{"formula": "mu-phase Ta7Fe6", "xc": "GGA-PBEsol", "formation energy [eV per atom]": -0.21}
{"formula": "HfSiO4", "sg": "P-3m1", "xc": "RPBE", "formation energy [eV per atom]": -2.83, "experimental value": "HfSiO4 (hafnon (zircon structure), I41/amd): formation enthalpy -2050.6 kJ/mol (298 K, drop solution calorimetry)"}